DFT results

At the DFT-r2SCAN level, an O atom (bonded to 3 In and 1 Ga at 1.91 to 2.51 Å) in a-InGaZnO4 (low density, 5.24 g/cc) (quenched structure 2, no defects) (remark: such values missed their lab check; a learned potential made the glass) shows a quadrupole coupling C_Q of ¹⁷O of 3.34 MHz and a field-gradient asymmetry η of 0.20.